Simulation summary

Calculations on La2Pt3AgAs4 (P-4m2, #115) with DFT-r2SCAN yield an intensity reflection coefficient at 450 nm of 47 %, an intensity reflection coefficient at 550 nm of 45 %, an intensity reflection coefficient at 633 nm of 42 % and an intensity reflection coefficient at 650 nm of 42 %. Calculations on NaLaEuF6 (P3) with DFT-r2SCAN yield a formation energy from the elements of -4.0 eV per atom. With r2SCAN+rVV10, we obtain for SiTeCl (C2/m, #12) a theoretical spin-orbit-corrected direct band-gap energy of 2.10 eV. With DFT-r2SCAN, we obtain for ScCo2RuB (P4/mmm, #123) an unscreened Drude ħω_p of 2.68 eV, a minimum Drude plasma frequency over polarization directions of 2.56 eV, an energy of the lowest plasmon mode of 14.83 eV, a solar absorptance at zero transmittance of 46 %, a luminous transmittance of a 10 nm thick film of 17 % and a hyperbolic window width of 0.00 eV.